First-principles data

Compound & Space group & Method & Result \\
\hline
tetragonal EuCo$_2$As$_2$ & I4/mmm & DFT (PBE) & cell volume per atom 17.0 A^3/atom \\
RbSc(SO4)2 & R-3 & an optimally tuned hybrid (PBE-based) & tuned SR EXX fraction 40.3 %; Wannier spread Ω of the orbital used for tuning 3.15 Å² \\
triclinic UNbO$_4$Cl$_2$ & P$\bar{1}$ & r2SCAN+rVV10 & E$_{form}$ -2.77 eV per atom \\
Cu3Al4ZrO12 & Im-3 & DFT (r2SCAN) & cell volume per atom 8.8 A^3/atom \\
monoclinic AlHfO$_2$N & C2/m & DFT (r2SCAN) & density 7.12 g/cm³; E$_{coh}$ 6.96 eV per atom \\
orthorhombic K$_2$SrMgSb$_2$ & Pmc2$_1$ & HSEsol & calculated bandgap energy 1.30 eV \\
monoclinic lithium cyanate (LiOCN) & Cm & r2SCAN+rVV10 & density 1.98 g/cm³; E$_{coh}$ 5.34 eV per atom \\
trigonal LiCrVF$_6$ & P$\bar{3}$1c & DFT (PBE) & cell volume per atom 11.1 A^3/atom \\